Calculated properties

Task: estimate the r²SCAN+D3(BJ) result for tetragonal La4SnSe3 (I4/mmm).
Answer: ΔE_f -1.97 eV/atom